| Formula | Symmetry | Theory | Bulk elastic modulus [GPa] | experiment |
|---|---|---|---|---|
| diamond cubic Si | - | DFT (r2SCAN) | 97 | bulk modulus = 97.9 GPa (298 K, adiabatic, Voigt-Reuss-Hill average) |
| SrCaAsI | Pmm2 | PET-OMat-S (machine-learned potential) | 19 | - |
| Cd4Zn2S3Se3 | P3m1 | PET-OMAD-S+D3(BJ) (machine-learned potential) | 63 | - |
| rock-salt LaTe | Fm-3m | DFT (PBEsol) | 62 | bulk modulus = 60.6 GPa |